TiNbSi4 (F222), -1.5% biaxial strain in the (001) plane by PET-OMat-S (machine-learned potential) => ΔE vs. the undeformed cell 7.081 meV atom⁻¹, mean in-plane normal stress in the tension-positive convention -5.269 GPa
HfSi5N8 (Pm) by GFN1-xTB (tight binding) => hole effective mass (harmonic mean over directions) 2.447 m₀, Hill shear modulus 54.57 GPa, modulus of elasticity (Hill average) 147.3 GPa, Poisson's ratio (Hill) 0.349, polycrystalline longitudinal sound velocity 7.449 km s⁻¹
GdRh4In2Ge4 (I-42m) by PBE+U => maximum local spin moment 6.920 Bohr magnetons
cubic zinc(II) sulfide by PBE+D3(BJ) => calculated min. direct gap 2.370 eV [measured: band gap 3.54 eV (sphalerite, 298 K)]
Sr3AsCl3 (Pm-3m) by DFT-PBEsol => CBM effective mass 0.41 m₀
Hf3SnO8 (Pmm2) by GW (G₀W₀@PBE) => calculated min. direct gap 4.410 eV
FeSbS4 (P-6m2) by PBE+D3(BJ) => V/N 18.9 Å³/atom
SnGeSi2O8 (Immm), at 6 GPa by rigid-ion Morse (force field) => V/N 9.3 Å³/atom